[HSE] Ca₄CoCuAg₂N₂ in I4/mmm, #139, in the unit cell of Sr₄CoCuAg₂N₂: density of states within about 0.2 eV of the Fermi level = 0.387 states/eV per atom, spin polarisation near the Fermi level = -22.03 %, largest spin moment on one atom = 1.873 μB
[GGA-PBEsol] Cu₂SiSe₃ in Imm2, #44: density of states within about 0.2 eV of the Fermi level = 0.106 states/eV per atom
[HSEsol] PdSb₂ in Fm-3m, #225: density of states within about 0.2 eV of the Fermi level = 0.249 states/eV per atom, mean Fermi velocity = 7.720 10⁵ m/s
[HSE] TaAlN in P4/nmm: density of states within about 0.2 eV of the Fermi level = 0.294 states/eV per atom
[LDA] ordered Zr₀.₅Ti₀.₅NiGe₂ in P4mm, #99, external pressure of 10 GPa: density of states within about 0.2 eV of the Fermi level = 0.637 states/eV per atom
[MS2] D019 MoIr₃, +2.4% biaxial strain parallel to (11-20): density of states within about 0.2 eV of the Fermi level = 0.625 states/eV per atom
[r²SCAN] ordered InAs₀.₂₅P₀.₇₅ in Pm-3m, #221, uniaxial [110] strain of +1%: density of states within about 0.2 eV of the Fermi level = 0.566 states/eV per atom, energy relative to the unstrained cell = 0.599 meV/atom, uniaxial stress, positive in tension = 0.926 GPa
[optB86b-vdW] PtAuBi3 in P21/m: density of states within about 0.2 eV of the Fermi level = 0.422 states/eV per atom
[r2SCAN+SOC] Ir₂ZnGa in P4/mmm, #123: density of states within about 0.2 eV of the Fermi level = 0.233 states/eV per atom
[r2SCAN+rVV10+SOC] TaNb₃Ti₂C₃ in P3m1, #156: density of states within about 0.2 eV of the Fermi level = 0.719 states/eV per atom
[r2SCAN+SOC] Zr₄N₃ in R-3m, #166: density of states within about 0.2 eV of the Fermi level = 0.533 states/eV per atom
[GGA-PBEsol] PtSe in R3m, #160, +1% biaxial strain parallel to (0001): density of states within about 0.2 eV of the Fermi level = 0.468 states/eV per atom, energy relative to the unstrained cell = 2.102 meV/atom, mean in-plane stress, positive in tension = 1.744 GPa